Computed values

1. YGaAlN3 (Cm), +3% uniaxial strain along [100]: DFT (PBE) cell parameter a 6.032 Å, length of lattice vector b 10.13 Å, c lattice constant 5.184 Å, crystal density 4.771 g/cm3, average nearest-neighbor distance 1.988 Å, shortest Ga–X distance (X in the first shell) 1.961 Å
2. SnGe2Si3N8 (Pm), +3.6% biaxial strain in the (001) plane: PET-OMAD-S (machine-learned potential) strain energy 23.65 meV/atom, average in-plane stress (tensile positive) 8.800 GPa
3. indium gallium selenide (In₅GaSe₆), 2D sheet, +1.2% in-plane biaxial strain: TPSS (remark: doubtful) IP 5.96 eV
4. CrTiMoN3 (P3m1): MACE-MPA-0 (machine-learned potential) atomic volume 9.4 Å3/atom
5. manganese telluride (MnTe) (P6₃/mmc), under 4 GPa pressure: HSEsol magnetization M 1.81 μB/atom
6. Ga₄NSb₃ (P4̄3m): DFT (PBEsol) density of states within about 0.2 eV of the Fermi energy 0.410 states/eV per atom
7. WCu₂S₂Se₂ (P2): rev-vdW-DF2 cell parameter a 5.354 Å, length of lattice vector b 5.448 Å, c lattice constant 5.454 Å, crystal density 5.564 g/cm3, average nearest-neighbor distance 2.301 Å, angle β between the conventional lattice vectors a and c 90.81 deg
8. ReTaS₃Se (P3m1): PBE+D3(BJ) formation energy per atom -0.74 eV/atom
9. rubidium nickel oxide (Rb₄NiO₃) (P1̄): PBE+U atomic volume 23.5 Å3/atom
10. Sn4SSeTe2 (P2/m): PET-MAD-S 1.6 (machine-learned potential) atomic volume 29.2 Å3/atom
11. tungsten iridium oxide (WIr₃O₈) (C2/m), (100)-plane biaxial strain: +1.5%: DFT (PBEsol) maximum first-shell bond length around oxygen 2.050 Å
12. barium titanium lead oxide (Ba₂TiPbO₆) (Fm3̄m): DFT-LDA lowest q = 0 optical phonon frequency ν_opt (minus sign if imaginary) -42.64 cm⁻¹
13. forsterite (Mg₂SiO₄), +1.6% [100] uniaxial strain, lateral dimensions fixed: r2SCAN meta-GGA average nearest-neighbor distance 1.760 Å, shortest Si–X distance (X in the first shell) 1.619 Å, maximum first-shell bond length around silicon 1.662 Å
14. PtNi3Ge2Si2 (Pm), +0.75% biaxial strain in the (001) plane: SevenNet-l3i5 (machine-learned potential) strain energy 0.703 meV/atom, average in-plane stress (tensile positive) 1.089 GPa
15. Ga₃As₂N, 2D sheet: DFT (PBEsol) (remark: doubtful: the gap is so narrow that the bands may be inverted) electron band mass 0.09 m_0
16. CuPt-ordered InGaAs2 (R3m): r2SCANh calculated bandgap 0.31 eV; vs experimental value: Ga0.5In0.5As (alloy): band gap = 0.8 eV (polycrystal, 100 K, direct, n = 5e16 to 2.5e18 cm-3, photoconductivity)